Computed values

| Crystal | Case | Method | Remark | Result |
|---|---|---|---|---|
| loss of one Cl atom from adsorbed Al(CH3)3Cl to the surface, forming Al(CH3)3* and Cl*, on Al-terminated CuAl2(001) (θ phase) | - | RPBE//rev-vdW-DF2 | - | intrinsic activation energy of the surface step, from the adsorbed reactant 0.65 eV |
| Si3H8* → SiH3SiHSiH3* + H* on Si-terminated PtSi(011) (b < a < c) with 5.1 F nm⁻² preadsorbed | surface cell area 1.58 nm² | RPBE//rev-vdW-DF2 | it may split as it lands; the reactant is unbound in this method, so this means little | intrinsic activation energy of the surface step, from the adsorbed reactant 0.64 eV |
| reaction ScI* → Sc* + I* on Sc/Si-terminated ScSi(010) (axes c < a < b) | - | rev-vdW-DF2 | this method missed its lab check | intrinsic activation energy of the surface step, from the adsorbed reactant 0.59 eV |
| reaction Ru(cymene)(chd)* → Ru(chd)* + cymene* on Ru(10-15) precovered with 5.9 NH per nm² | 1.69 nm² cell, chd: 1,3-cyclohexadiene, cymene: p-cymene | r²SCAN+rVV10//rev-vdW-DF2 | the same calculation in rev-vdW-DF2 missed its lab check on clean surfaces' barriers; the layer rearranges into a higher form than its reference, and a lower one may exist; an adsorbate's ring lies on the surface, and has nearly left its metal; an adsorbed state may be short-lived; the barrier may be far too high, as the path may not begin at the reactant's lowest pose; the search may have missed a lower arrangement of the layer | intrinsic activation energy of the surface step, from the adsorbed reactant 1.24 eV |
| reaction cod* → cyclo[CH2CH2CHCHCH2CHCHCH]* + H* on Al/Cu-terminated η2-CuAl(001) (axes b < c < a) | cod: 1,5-cyclooctadiene | optB88-vdW//rev-vdW-DF2 | the same calculation in rev-vdW-DF2 missed its lab check | intrinsic activation energy of the surface step, from the adsorbed reactant 0.94 eV; transition-state energy relative to the gas-phase reactant -0.59 eV |
| reaction Al(iPr-amd)Cl* → AlCl* + iPr-amd* on Al-terminated NiAl(100) | iPr-amd: N,N'-diisopropylacetamidinate | optB88-vdW//rev-vdW-DF2 | the same calculation in rev-vdW-DF2 missed its lab check; DFT didn't follow the whole path | intrinsic activation energy of the surface step, from the adsorbed reactant 1.05 eV |
| *Pt(CH2CCH2) → *Pt + *CH2CCH2 on Pt(111) | - | r²SCAN+rVV10//rev-vdW-DF2 | the same calculation in rev-vdW-DF2 missed its lab check; the saddle has no imaginary mode on a rigid slab | intrinsic activation energy of the surface step, from the adsorbed reactant 0.63 eV |
| the reaction SiIOCH3* → CH3O* + SiI* on Si-terminated ZrSi2(021) (axes c < a < b) | - | optB88-vdW//rev-vdW-DF2 | the same calculation in rev-vdW-DF2 missed its lab check | intrinsic activation energy of the surface step, from the adsorbed reactant 0.58 eV |
| reaction SiH3N(CH3)2* → N(CH3)2* + SiH3* on Co/Si-terminated CoSi(100) precovered with 1.9 (EtCp) per nm² | surface cell area 1.56 nm² | optB88-vdW//rev-vdW-DF2 | the same calculation in rev-vdW-DF2 missed its lab check on clean surfaces' barriers; an adsorbed state may be short-lived; it may split as it lands; only an estimate, as no saddle converged | intrinsic activation energy of the surface step, from the adsorbed reactant 0.78 eV |
| the reaction Rh(EtCp)(cod)* → Rh(EtCp)* + cod* on Rh(211) precovered with 7.9 O per nm² | 1.78 nm² cell, cod: 1,5-cyclooctadiene | optB88-vdW//rev-vdW-DF2 | the same calculation in rev-vdW-DF2 missed its lab check on clean surfaces' barriers; the layer rearranges into a higher form than its reference, and a lower one may exist; DFT didn't follow the whole path | intrinsic activation energy of the surface step, from the adsorbed reactant 1.64 eV; transition-state energy relative to the gas-phase reactant -0.20 eV |
| *Ir(C2H4) → *Ir + *C2H4 on Ir(100) | - | RPBE//rev-vdW-DF2 | an earlier saddle may be higher | intrinsic activation energy of the surface step, from the adsorbed reactant 1.00 eV |
| CO* → C* + O* on Si-terminated TaSi2(10-12) with 15.7 Si/nm² preadsorbed | surface cell area 1.53 nm² | rev-vdW-DF2 | this method missed its lab check on clean surfaces' barriers; an adsorbed state may be short-lived; the layer has a lower arrangement that the search missed; the saddle has no imaginary mode on a rigid slab; the surface itself rearranges; the layer is metastable | intrinsic activation energy of the surface step, from the adsorbed reactant 0.64 eV |
| reaction MoH2Cp2* → MoHCp2* + H* on Mo(110) precovered with 10.3 CO per nm² | surface cell area 1.75 nm² | optB88-vdW//rev-vdW-DF2 | the same calculation in rev-vdW-DF2 missed its lab check on clean surfaces' barriers; an adsorbate's ring lies on the surface, and has nearly left its metal; an adsorbed state may be short-lived | intrinsic activation energy of the surface step, from the adsorbed reactant 0.73 eV |
| the reaction CH3N(CH3)CH(O)CHN(CH3)CH3* → CH3N(CH2)CHCH(O)N(CH3)CH3* + H* on Co(0001) | - | r²SCAN+rVV10//rev-vdW-DF2 | the same calculation in rev-vdW-DF2 missed its lab check | intrinsic activation energy of the surface step, from the adsorbed reactant 1.04 eV |
| *CH2C(C)CH2 → *CH2C(C)CH + *H on the Al/Ru-terminated RuAl(110) facet | - | optB88-vdW//rev-vdW-DF2 | the same calculation in rev-vdW-DF2 missed its lab check | intrinsic activation energy of the surface step, from the adsorbed reactant 0.74 eV |
| the reaction Hf(HBr)NBr3* → HfNBr3* + HBr* on Hf/N-terminated HfN(100) | - | r²SCAN+rVV10//rev-vdW-DF2 | the same calculation in rev-vdW-DF2 missed its lab check; freeing the products takes more than this barrier; only an estimate, as no saddle converged; a reactant or product has no intact minimum | intrinsic activation energy of the surface step, from the adsorbed reactant 0.28 eV |
| fragmentation of adsorbed Al(CH3)2F into Al(CH3)F and CH3 adspecies on Al-terminated Ni2Al3(10-11) | - | rev-vdW-DF2 | this method missed its lab check | intrinsic activation energy of the surface step, from the adsorbed reactant 0.23 eV; transition-state energy relative to the gas-phase reactant -1.47 eV |
| cleavage of SiHCl3* into SiCl3* + H* on a NiSi2(111) slab terminated by Si and pre-covered by 7.8 CO per nm² | surface cell area 1.15 nm² | RPBE//rev-vdW-DF2 | the surface itself rearranges; the layer rearranges into a lower form than its reference; the layer has a lower arrangement that the search missed; counts from the reactant's rearranged layer; the top may be too high, as its layer is in a higher form than the reactant's; the layer is metastable; only an estimate, as no saddle converged; the reactant is unbound in this method, so this means little | intrinsic activation energy of the surface step, from the adsorbed reactant 1.05 eV |
| the reaction SiH3SiH2SiH2* → SiH3SiH2* + SiH2* on Si/Ti-terminated Ti5Si3(0001) | - | rev-vdW-DF2 | this method missed its lab check; the program warned about an electronic state; an adsorbate has partly split; only an estimate, as no saddle converged | intrinsic activation energy of the surface step, from the adsorbed reactant 0.78 eV |
| reaction Ta((CH3)3CN)(N(CH3)2)2(NH)* → Ta((CH3)3CN)(N(CH3)2)(NH)* + N(CH3)2* on N-terminated ε-TaN(10-11) | - | RPBE//rev-vdW-DF2 | - | intrinsic activation energy of the surface step, from the adsorbed reactant 1.05 eV |
| elementary step SiCl4* → SiCl3* + Cl* on the Si termination of tetragonal WSi2(112) at 12.1 nm⁻² O precoverage | surface cell area 1.24 nm² | rev-vdW-DF2 | this method missed its lab check on clean surfaces' barriers; the surface itself rearranges; the barrier may be too high, as the path starts above the reactants' lowest state; the layer rearranges into a higher form than its reference, and a lower one may exist; may include a further rebuilding of the surface; the barrier may be too low, as DFT didn't follow the whole path | intrinsic activation energy of the surface step, from the adsorbed reactant 2.08 eV |
| bond cleavage in Mo(NH3)P(PF3)3* yielding Mo(NH3)(PF3)3* and P* on the Mo/N-terminated (001) facet of β-phase Mo2N | - | r²SCAN+rVV10//rev-vdW-DF2 | the same calculation in rev-vdW-DF2 missed its lab check; the barrier may be too low, as DFT didn't follow the whole path | intrinsic activation energy of the surface step, from the adsorbed reactant 0.23 eV |
| the reaction HCHO* → HCO* + H* on Si/Ti-terminated C54-TiSi2(131) (axes a < b < c) | - | RPBE//rev-vdW-DF2 | - | intrinsic activation energy of the surface step, from the adsorbed reactant 0.99 eV; transition-state energy relative to the gas-phase reactant -0.67 eV |
| SiCl2CH3(ads) → SiClCH3(ads) + Cl(ads) on HfSi(210) (Si termination, b < c < a setting) | - | rev-vdW-DF2 | this method missed its lab check | intrinsic activation energy of the surface step, from the adsorbed reactant 0.09 eV |
| reaction Co(CO)3(NO)* → Co(CO)3* + NO* on Si-terminated CoSi2(111) precovered with 5.4 CH3 per nm² | surface cell area 1.12 nm² | RPBE//rev-vdW-DF2 | the surface itself rearranges; the reactant is unbound in this method, so this means little | intrinsic activation energy of the surface step, from the adsorbed reactant 0.44 eV |
| the reaction Si2Cl6* → SiCl2SiCl3* + Cl* on Ni-terminated δ-Ni2Si(100) (axes b < a < c) precovered with 1.9 PF3 per nm² | 1.05 nm² cell | RPBE//rev-vdW-DF2 | the reactant is unbound in this method, so this means little | intrinsic activation energy of the surface step, from the adsorbed reactant 0.58 eV |
| decomposition of MoOCl4* to MoCl4* + O* over silicon-terminated Mo3Si(110) with preadsorbed molybdenum (17.7 atoms/nm²) | surface cell area 1.35 nm² | rev-vdW-DF2 | this method missed its lab check on clean surfaces' barriers; an adsorbed state may be short-lived; it may split as it lands; the saddle has no imaginary mode on a rigid slab; a reactant or product has no intact minimum | intrinsic activation energy of the surface step, from the adsorbed reactant 0.18 eV |